Computed values

spinel GeFe$_2$O$_4$, at 12 GPa
functional: HSE06 hybrid DFT
net magnetization: 1.14 μ_B/atom